DFT results

## Ba2SrTe3 (space group P-3m1, No. 164), 600 K
r2SCAN+rVV10 results
median phonon MFP for thermal transport: 14 nm
median vg (heat carriers): 1.7 km s⁻¹
median lifetime of heat-carrying phonons: 7.2 ps

## MnAlSi (space group I4mm), at 300 K
r2SCAN results
median phonon MFP for thermal transport: 29 nm
median vg (heat carriers): 4.5 km s⁻¹
median lifetime of heat-carrying phonons: 6.9 ps

## B19 MoIr, 600 K
r2SCAN results
median phonon MFP for thermal transport: 16 nm
median vg (heat carriers): 1.9 km s⁻¹
median lifetime of heat-carrying phonons: 8.7 ps

## ZnTa2O6 (space group Pbcn), at 300 K
r2SCAN results
median phonon MFP for thermal transport: 23 nm
median vg (heat carriers): 2.3 km s⁻¹
median lifetime of heat-carrying phonons: 7.9 ps

## ZnTiTeO6 (space group P-31c, No. 163), 600 K
r2SCAN results
median phonon MFP for thermal transport: 3.4 nm
median vg (heat carriers): 2.9 km s⁻¹
median lifetime of heat-carrying phonons: 1.2 ps

## BaGa4Sb2O12 (space group I4/m, No. 87), 300 K
r2SCAN results
median phonon MFP for thermal transport: 38 nm
median vg (heat carriers): 3.1 km s⁻¹
median lifetime of heat-carrying phonons: 14 ps

## NiAs2O4 (space group P42/mbc, No. 135), 600 K
r2SCAN+U results
median phonon MFP for thermal transport: 20 nm
median vg (heat carriers): 2.7 km s⁻¹
median lifetime of heat-carrying phonons: 6.9 ps

## CaFe2O4-type CaGa2O4, 600 K
r2SCAN results
median phonon MFP for thermal transport: 9.5 nm
median vg (heat carriers): 3.8 km s⁻¹
median lifetime of heat-carrying phonons: 2.4 ps